At the DFT-PBE level, HgZnSeTe (space group P3m1, no. 156) shows a lattice constant a of 4.364 Å, a lattice constant c of 7.274 Å, a density of 6.541 g/cm³ and a mean distance to the nearest neighbour of 2.643 Å.